{"formula": "elementary step NiCl2(ads) + H(ads) → NiCl(ads) + HCl(ads) on NiSi(111) (Ni/Si termination) precovered with 2.6 H atoms/nm²", "case": "1.16 nm² cell", "xc": "r2SCAN+rVV10//rev-vdW-DF2", "remark": "the same calculation in rev-vdW-DF2 missed its lab check on clean surfaces' barriers; the layer rearranges into a higher form than its reference, and a lower one may exist; the barrier may be too low, as DFT didn't follow the whole path", "ETS − E(separately adsorbed products) [eV]": 0.17}
{"formula": "β-SiC", "case": "Si vacancy neighboring a P atom occupying a Si lattice site, in the lowest form on its migration path", "xc": "HSE06", "remark": "a rival form or path lies close; not checked against measurements", "relaxation volume in charge state 0 [Å^3]": -9.4}